Computed values

DFT-PBE gives GeSn2N4 [Pm] (remark: doubtful: the gap is so narrow that the bands may be inverted) a hole mass (harmonic mean over directions) of 1.522 m_e.